{"compound": "gas-phase dissociation TeMe(vinyl) → Te(vinyl) + CH3", "method": "CCSD(T)//ωB97X-D3(BJ)", "remark": "not checked against measurements", "BDE at 0 K [eV]": 2.21}